CHGNet 0.3.0 (machine-learned potential) run on molybdenum, (1 1 0) surface plane, film thickness 6.7 Å finished: surface energy per unit area = 1.95 J/m2; vs measured: Mo (Im-3m): mean surface energy 1.96 J/m² (solid at melting point)
MACE-MPA-0 (machine-learned potential) run on monoclinic CuNbO3 in C2/m finished: volume = 15.9 Å³ per atom
DFT (PBE) run on calcite-type scandium borate in R-3c, Be-for-B substitution, 1 out of 6 finished: a-axis lattice constant = 4.831 Å, unit-cell parameter c = 15.44 Å, mean distance between the dopant and its 3 nearest neighbours = 1.541 Å, change in average atomic volume = 0.995 %
CHGNet 0.3.0 (machine-learned potential) run on ThCr2Si2-type BaCo2As2 in I4/mmm, (101) surface, 11.4 Å film finished: surface energy per unit area = 0.59 J/m2